[DFT-PBEsol] fcc Cu Σ27(115)[1-10] symmetric tilt grain boundary with a solute Zn atom, Γ = 1/1.00 atoms/nm² (remark: the same calculation in r2SCAN missed its lab check): segregation energy at the most stable site, relative to a substitutional site in bulk Cu (negative = favorable segregation) = -0.11 eV